GGA-PBEsol predicts that polar orthorhombic (Pca21) HfO2 with Y on 12.5% of the cation sites and W on 6.25% of the cation sites (stress-free, one quasi-random Hf26Y4W2O64 cell, uniform polarization reversal through the tetragonal structure) (remark: the same calculation in r2SCAN+rVV10 missed its lab check; probably an upper bound; real films switch at far lower fields) has a forward intrinsic coercive field (maximum-slope estimate from the switching path) of 15.1 MV/cm and an E_c (intrinsic, max. path slope, backward) of 11.4 MV/cm.
DFT-LDA gives Hf0.5Zr0.5O2:Sr (Pca2₁, 3.12% cation-site substitution, 1.56% of O sites vacant for charge balance) (Zr16Hf15SrO63 SQS (one configuration), (001) film strained biaxially by 0%, collective polarization reversal, anions crossing the cation planes, Pbcm-mediated) (remark: the same calculation in r2SCAN+rVV10 missed its lab check; real films switch at far lower fields) a forward intrinsic coercive field (maximum-slope estimate from the switching path) of 17.8 MV/cm and an E_c (intrinsic, max. path slope, backward) of 18.6 MV/cm.
r²SCAN+rVV10 gives HfO2:Y (Pca2₁, 6.25% cation-site substitution, 1.56% of O sites vacant for charge balance) (Hf30Y2O63 SQS (one configuration), (001) film strained biaxially by -3%, collective polarization reversal, anions crossing the cation planes, Pbcm-mediated) (remark: this method missed its lab check; real films switch at far lower fields) a forward intrinsic coercive field (maximum-slope estimate from the switching path) of 19.4 MV/cm and an E_c (intrinsic, max. path slope, backward) of 18.5 MV/cm.
r²SCAN gives Hf0.5Zr0.5O2:Ba (Pca2₁, 3.12% cation-site substitution, 1.56% of O sites vacant for charge balance) (Zr16Hf15BaO63 SQS (one configuration), (001) film strained biaxially by 0%, collective polarization reversal, anions crossing the cation planes, Pbcm-mediated) (remark: the same calculation in r2SCAN+rVV10 missed its lab check; real films switch at far lower fields) a forward intrinsic coercive field (maximum-slope estimate from the switching path) of 18.2 MV/cm and an E_c (intrinsic, max. path slope, backward) of 17.1 MV/cm.
DFT-LDA gives wurtzite-type ZnO with lithium substituted on 8.33% and boron on 8.33% of the cation sites (cell relaxed to zero stress, single Zn40Li4B4O48 SQS, all units switched together via the layered hexagonal phase) (remark: the same calculation in r2SCAN+rVV10 missed its lab check; real films switch at far lower fields) a forward intrinsic coercive field (maximum-slope estimate from the switching path) of 18.2 MV/cm and an E_c (intrinsic, max. path slope, backward) of 24.3 MV/cm.
r²SCAN+rVV10 predicts that HfO2:Gd (Pca2₁, 12.5% cation-site substitution, 3.12% of O sites vacant for charge balance) (Hf28Gd4O62 SQS (one configuration), (111) film strained biaxially by -2%, collective polarization reversal, anions crossing the cation planes, Pbcm-mediated) (remark: this method missed its lab check; real films switch at far lower fields) has a forward intrinsic coercive field (maximum-slope estimate from the switching path) of 22.1 MV/cm and an E_c (intrinsic, max. path slope, backward) of 29.0 MV/cm.
r²SCAN+rVV10 gives Sn-doped polar orthorhombic ZrO2 (Pca2₁) with Sn on 6.25% of cation sites (uniform switching with polar-spacer interchange, (001) film, ε_biax = 0%, one quasirandom Zr30Sn2O64 cell) (remark: this method missed its lab check; real films switch at far lower fields) a forward intrinsic coercive field (maximum-slope estimate from the switching path) of 9.8 MV/cm and an E_c (intrinsic, max. path slope, backward) of 9.8 MV/cm.
r²SCAN+rVV10 gives polar orthorhombic (Pca21) ZrO2 with Ti on 12.5% of the cation sites ((001) film at -2% biaxial strain, one quasi-random Zr28Ti4O64 cell, uniform polarization reversal with the polar and spacer layers swapping roles) (remark: this method missed its lab check; real films switch at far lower fields) a forward intrinsic coercive field (maximum-slope estimate from the switching path) of 11.3 MV/cm and an E_c (intrinsic, max. path slope, backward) of 10.9 MV/cm.
DFT-LDA gives polar orthorhombic (Pca21) Hf0.75Zr0.25O2 with Ga on 12.5% of the cation sites and compensating vacancies on 3.12% of the O sites (stress-free, one quasi-random Hf21Zr7Ga4O62 cell, uniform polarization reversal with the polar and spacer layers swapping roles) (remark: the same calculation in r2SCAN+rVV10 missed its lab check; real films switch at far lower fields) a forward intrinsic coercive field (maximum-slope estimate from the switching path) of 9.5 MV/cm and an E_c (intrinsic, max. path slope, backward) of 6.0 MV/cm.
GGA-PBEsol predicts that HfO2:Nd (Pca2₁, 6.25% cation-site substitution, 1.56% of O sites vacant for charge balance) (uniform switching with polar-spacer interchange, (111) film, ε_biax = 0%, one quasirandom Hf30Nd2O63 cell) (remark: the same calculation in r2SCAN+rVV10 missed its lab check; real films switch at far lower fields) has a forward intrinsic coercive field (maximum-slope estimate from the switching path) of 13.3 MV/cm and an E_c (intrinsic, max. path slope, backward) of 8.1 MV/cm.
r²SCAN+rVV10 gives polar orthorhombic (Pca21) Hf0.5Zr0.5O2 with Er on 6.25% of the cation sites and compensating vacancies on 1.56% of the O sites ((111) film at 0% biaxial strain, one quasi-random Hf15Zr15Er2O63 cell, uniform polarization reversal with the polar and spacer layers swapping roles) (remark: this method missed its lab check; real films switch at far lower fields) a forward intrinsic coercive field (maximum-slope estimate from the switching path) of 10.7 MV/cm and an E_c (intrinsic, max. path slope, backward) of 9.1 MV/cm.
r²SCAN+rVV10 predicts that wurtzite-type AlN with indium substituted on 4.17% and gadolinium on 4.17% of the cation sites (cell relaxed to zero stress, single Al44In2Gd2N48 SQS, all units switched together via the layered hexagonal phase) (remark: this method missed its lab check; real films switch at far lower fields) has a forward intrinsic coercive field (maximum-slope estimate from the switching path) of 31.9 MV/cm and an E_c (intrinsic, max. path slope, backward) of 31.4 MV/cm.
GGA-PBEsol predicts that polar orthorhombic (Pca21) HfO2 with Y on 6.25% of the cation sites and V on 6.25% of the cation sites (stress-free, one quasi-random Hf28Y2V2O64 cell, uniform polarization reversal through the tetragonal structure) (remark: the same calculation in r2SCAN+rVV10 missed its lab check; the tetragonal structure is distorted; real films switch at far lower fields) has a forward intrinsic coercive field (maximum-slope estimate from the switching path) of 9.4 MV/cm and an E_c (intrinsic, max. path slope, backward) of 11.5 MV/cm.
DFT-LDA gives HfO2:Al (Pca2₁, 12.5% cation-site substitution, 3.12% of O sites vacant for charge balance) (Hf28Al4O62 SQS (one configuration), (111) film strained biaxially by -2%, collective polarization reversal, anions crossing the cation planes, Pbcm-mediated) (remark: the same calculation in r2SCAN+rVV10 missed its lab check; a more distorted form of the stress-free polar phase is lower; real films switch at far lower fields) a forward intrinsic coercive field (maximum-slope estimate from the switching path) of 16.0 MV/cm and an E_c (intrinsic, max. path slope, backward) of 17.1 MV/cm.
DFT-LDA predicts that polar orthorhombic (Pca21) Hf0.5Zr0.5O2 with Y on 6.25% of the cation sites and Ta on 6.25% of the cation sites ((001) film at -2% biaxial strain, one quasi-random Hf14Zr14Y2Ta2O64 cell, uniform polarization reversal with oxygen crossing the cation planes, through Pbcm) (remark: the same calculation in r2SCAN+rVV10 missed its lab check; real films switch at far lower fields) has a forward intrinsic coercive field (maximum-slope estimate from the switching path) of 20.5 MV/cm and an E_c (intrinsic, max. path slope, backward) of 21.0 MV/cm.
DFT-LDA gives wurtzite-type GaN with calcium substituted on 16.7% and hafnium on 16.7% of the cation sites ((0001) layer under equibiaxial strain of -2%, one Ga32Ca8Hf8N48 special quasi-random cell, domain-wall-free polarity inversion through the h-BN-like layered structure) (remark: the same calculation in r2SCAN+rVV10 missed its lab check; real films switch at far lower fields) a forward intrinsic coercive field (maximum-slope estimate from the switching path) of 31.4 MV/cm and an E_c (intrinsic, max. path slope, backward) of 36.8 MV/cm.
r²SCAN+rVV10 gives polar orthorhombic (Pca21) ZrO2 ((101)-oriented layer strained biaxially by +2%, whole-crystal polarization flip in which oxygen goes through the planes of metal atoms, by way of Pbcm) (remark: this method missed its lab check; real films switch at far lower fields) a forward intrinsic coercive field (maximum-slope estimate from the switching path) of 15.8 MV/cm and an E_c (intrinsic, max. path slope, backward) of 15.8 MV/cm.
DFT-LDA predicts that Ce-doped polar orthorhombic Hf0.5Zr0.5O2 (Pca2₁) with Ce on 12.5% of cation sites ((111)-oriented film at +2% epitaxial strain, biaxial, one Hf14Zr14Ce4O64 special quasirandom structure, uniform switching through the t-phase) (remark: the same calculation in r2SCAN+rVV10 missed its lab check; real films switch at far lower fields) has a forward intrinsic coercive field (maximum-slope estimate from the switching path) of 8.0 MV/cm and an E_c (intrinsic, max. path slope, backward) of 7.1 MV/cm.
GGA-PBEsol predicts that wurtzite Al0.75Sc0.25N with Mg on 4.17% of the cation sites and Si on 4.17% of the cation sites (stress-free, one quasi-random Al32Sc12Si2Mg2N48 cell, uniform polarization reversal through the layered hexagonal structure) (remark: the same calculation in r2SCAN+rVV10 missed its lab check; real films switch at far lower fields) has a forward intrinsic coercive field (maximum-slope estimate from the switching path) of 13.5 MV/cm and an E_c (intrinsic, max. path slope, backward) of 13.1 MV/cm.
r²SCAN+rVV10 predicts that Hf0.5Zr0.5O2:Li (Pca2₁, 6.25% cation-site substitution, 4.69% of O sites vacant for charge balance) (0 GPa, one Hf15Zr15Li2O61 quasirandom supercell, spatially uniform +P to −P switching, tetragonal pathway) (remark: this method missed its lab check; the polar phase is strongly distorted; real films switch at far lower fields) has a forward intrinsic coercive field (maximum-slope estimate from the switching path) of 4.2 MV/cm and an E_c (intrinsic, max. path slope, backward) of 3.3 MV/cm.
DFT-LDA predicts that wurtzite-type ZnO with sodium substituted on 16.7% and gallium on 16.7% of the cation sites (cell relaxed to zero stress, single Zn32Na8Ga8O48 SQS, all units switched together via the layered hexagonal phase) (remark: the same calculation in r2SCAN+rVV10 missed its lab check; real films switch at far lower fields) has a forward intrinsic coercive field (maximum-slope estimate from the switching path) of 14.7 MV/cm and an E_c (intrinsic, max. path slope, backward) of 14.8 MV/cm.
r²SCAN predicts that Ce-doped polar orthorhombic HfO2 (Pca2₁) with Ce on 12.5% of cation sites ((001)-oriented film at 0% epitaxial strain, biaxial, one Hf28Ce4O64 special quasirandom structure, uniform switching through the t-phase) (remark: the same calculation in r2SCAN+rVV10 missed its lab check; real films switch at far lower fields) has a forward intrinsic coercive field (maximum-slope estimate from the switching path) of 14.1 MV/cm and an E_c (intrinsic, max. path slope, backward) of 13.7 MV/cm.
r²SCAN+rVV10 gives wurtzite Al0.75Sc0.25N doped with Hf (6.25% of cation sites), charge-compensated by cation vacancies (2.08% of cation sites) ((0001) layer under equibiaxial strain of +1%, one Al32Sc12Hf3N48 special quasi-random cell, domain-wall-free polarity inversion through the h-BN-like layered structure) (remark: this method missed its lab check; real films switch at far lower fields) a forward intrinsic coercive field (maximum-slope estimate from the switching path) of 16.6 MV/cm and an E_c (intrinsic, max. path slope, backward) of 15.8 MV/cm.
r²SCAN+rVV10 predicts that wurtzite ZnO doped with Hf (4.17% of cation sites), charge-compensated by cation vacancies (4.17% of cation sites) (cell relaxed to zero stress, single Zn44Hf2O48 SQS, all units switched together via the layered hexagonal phase) (remark: this method missed its lab check; real films switch at far lower fields) has a forward intrinsic coercive field (maximum-slope estimate from the switching path) of 11.2 MV/cm and an E_c (intrinsic, max. path slope, backward) of 10.4 MV/cm.